When InP (F-43m) with 6.25% of the In atoms replaced by Cd (1.2×10²¹ cm⁻³) (periodically repeated neutral impurity, at the pure host's r2SCAN+rVV10 lattice constants, SOC not included) is calculated with DFT-r2SCAN (remark: not checked against measurements), the Fermi level depth below the valence band maximum (undoped host, rigid-band approximation, same hole concentration) is 0.273 eV and the electronic density of states at E_F from the undoped band structure, held rigid with the same number of valence band holes is 7.1e+21 per eV per cm³.